Simulation summary

Crystal; Symmetry; Case; Functional; Calculated band gap [eV]
PtAg3; -; (11-20) film, about 8 Å thick ({110} on the underlying cubic axes); DFT-HSE06; 0.00
La₃RuIn(101̄0) slab; P6₃/mmc, No. 194; d_slab = 13.0 Å; DFT-HSE06; 0.00
In₃Ga₂P₃Sb₂; Cm, No. 8; -; HISS; 1.00
FrLi2As; Pmmn; -; DFT-r2SCAN; 0.73